First-principles data

| formula | functional | remark | result |
|---|---|---|---|
| Fm-3m CaO(100) on R-3c Ba3W2O9(11-20) | r2SCAN+rVV10 | - | work of separation 0.543 J m-2; minimum interfacial distance 2.59 angstrom; interface dipole (ID) 0.787 eV |
| CsICl2(01-12) (R-3m)/ZnO(10-10) (P6_3mc) interface | r2SCAN+rVV10 | - | work of separation 0.525 J m-2; minimum interfacial distance 2.38 angstrom; interface dipole (ID) -0.220 eV |
| C2/c Al2Ge2O7(110) on F-43m InP(110) | r2SCAN+rVV10 | - | work of separation 1.11 J m-2; minimum interfacial distance 1.60 angstrom; interface dipole (ID) 0.467 eV |
| TiN(001)/Sr2TiO4(001) stack | r2SCAN+rVV10 | this method failed a lab check: a work of adhesion's change between two substrates | work of separation 0.890 J m-2; work of adhesion (lesser of the work of separation and twice the metal surface energy) 0.887 J m-2; contact angle 120 degrees |
| Nb(110) on HfO2(210) (polar orthorhombic hafnia structure) | r2SCAN+rVV10 | this method failed a lab check: a work of adhesion's change between two substrates | work of separation 1.73 J m-2; work of adhesion (lesser of the work of separation and twice the metal surface energy) 1.73 J m-2; contact angle 108 degrees |
| K(110) (Im-3m)/RbO(011) (Immm) interface | r2SCAN+rVV10 | this method failed a lab check: work of separation | work of separation 0.146 J m-2 |
| P-3m1 La2O3(0001) on P-3m1 La2O2S(0001) | r2SCAN+rVV10 | - | work of separation 2.14 J m-2; minimum interfacial distance 2.39 angstrom; interface dipole (ID) -0.226 eV |
| Ti(0001) (P6_3/mmc)/AgAlO2(11-20) (P6_3/mmc) interface | r2SCAN+rVV10 | this method failed a lab check: work of separation | work of separation 3.88 J m-2 |